Calculated properties

Formula  Symmetry  Case  Functional  Remark  Result
zinc blende ZnSe  F4̄3m  B atom occupying a Zn lattice site, charge state +1  DFT (r2SCAN)  -  on-site IFC of B (isotropic) 9.3 eV/Å²
cubic diamond (C)  -  B(i), in the q = +1 charge state  DFT-PBEsol  from a small supercell, whose images affect the defect strongly  minimum principal value of the onsite force-constant tensor Φii of the boron atom 8.6 eV/Å²; on-site force constant of B along the intermediate principal axis 50.7 eV/Å²; largest eigenvalue of the on-site force-constant matrix of B 73.0 eV/Å²
ZB GaAs  -  B(i), in the q = +1 charge state  hybrid DFT (HSE06)  from a small supercell, whose images affect the defect strongly  minimum principal value of the onsite force-constant tensor Φii of the boron atom 10.7 eV/Å²; on-site force constant of B along the intermediate principal axis 10.7 eV/Å²; largest eigenvalue of the on-site force-constant matrix of B 18.6 eV/Å²
baddeleyite-type HfO2  -  B(Hf), charge state -1, B relaxed off-center, resembling an interstitial–vacancy pair  DFT (r2SCAN)  -  minimum principal value of the onsite force-constant tensor Φii of the boron atom 16.7 eV/Å²; on-site force constant of B along the intermediate principal axis 39.0 eV/Å²; largest eigenvalue of the on-site force-constant matrix of B 53.1 eV/Å²
B3 AlAs  -  B(Al), charge state q = 0  DFT (r2SCAN)  -  on-site IFC of B (isotropic) 9.5 eV/Å²
beta-Si3N4  -  B(Si), in the q = -1 charge state  DFT (r2SCAN)  -  minimum principal value of the onsite force-constant tensor Φii of the boron atom 18.9 eV/Å²; on-site force constant of B along the intermediate principal axis 20.3 eV/Å²; largest eigenvalue of the on-site force-constant matrix of B 21.1 eV/Å²
4H-SiC  -  B(C), 4H polytype, quasi-cubic C site, q = 0, spin moment 1 μB  DFT-PBEsol  rough, as its electronic state depends on the k-points; the force constants are rough; sensitive to a small gap between the defect's levels  minimum principal value of the onsite force-constant tensor Φii of the boron atom 17.7 eV/Å²; on-site force constant of B along the intermediate principal axis 22.4 eV/Å²; largest eigenvalue of the on-site force-constant matrix of B 24.6 eV/Å²
rock-salt MgO  -  B(Mg), q = -1, with off-site relaxation of the boron atom  hybrid DFT (HSE06)  -  minimum principal value of the onsite force-constant tensor Φii of the boron atom 8.4 eV/Å²; on-site force constant of B along the intermediate principal axis 8.4 eV/Å²; largest eigenvalue of the on-site force-constant matrix of B 26.1 eV/Å²
hexagonal GaN  -  B(Ga), charge state q = 0  DFT (r2SCAN)  -  on-site IFC of B (isotropic) 15.8 eV/Å²
rhombohedral GaInZnO4  R3m, no. 160  B(Ga), ordered structure, neutral charge state  hybrid DFT (HSE06)  its small supercell probably lowers the symmetry  minimum principal value of the onsite force-constant tensor Φii of the boron atom 20.2 eV/Å²; on-site force constant of B along the intermediate principal axis 20.3 eV/Å²; largest eigenvalue of the on-site force-constant matrix of B 25.5 eV/Å²
zinc-blende GaSb  F-43m, no. 216  B(Ga), charge state q = 0  DFT (r2SCAN)  -  on-site IFC of B (isotropic) 8.2 eV/Å²
c-BN  -  -  DFT (r2SCAN)  -  on-site IFC of B (isotropic) 33.1 eV/Å²
wurtzite AlN  P63mc  B on N's site, charge +4, B relaxed off the site, like an interstitial beside a vacancy  DFT-PBEsol  -  minimum principal value of the onsite force-constant tensor Φii of the boron atom 9.2 eV/Å²; on-site force constant of B along the intermediate principal axis 21.6 eV/Å²; largest eigenvalue of the on-site force-constant matrix of B 31.7 eV/Å²
zinc-blende GaP  F-43m, no. 216  B(Ga), charge state q = 0  hybrid DFT (HSE06)  -  on-site IFC of B (isotropic) 11.7 eV/Å²
zinc-blende GeSi  -  B(i), modeled as ordered, charge state q = +1  DFT-PBEsol  from a small supercell, whose images affect the defect strongly  minimum principal value of the onsite force-constant tensor Φii of the boron atom 6.0 eV/Å²; on-site force constant of B along the intermediate principal axis 6.0 eV/Å²; largest eigenvalue of the on-site force-constant matrix of B 15.1 eV/Å²
zinc-blende AlSb  -  B(Sb), in the q = -2 charge state  DFT-PBEsol  -  on-site IFC of B (isotropic) 12.2 eV/Å²